Computed values

r2SCAN run on low-density amorphous structure of InGaZnO4 at 4.75 grams per cubic centimetre, O atom (bonded to 2 In and 2 Zn; 3.91 Å from the defect) at interstitial H (charge +1; as a hydroxyl; nearest metals Zn at 2.5 Å, Ga at 2.6 Å, Zn at 2.6 Å, In at 2.6 Å and In at 2.8 Å) (remark: such values missed their lab check; a learned potential made the glass; the sign means little, as η is near 1) finished: ¹⁷O NMR quadrupolar coupling parameter C_Q = -2.41 MHz, EFG asymmetry parameter η = 0.97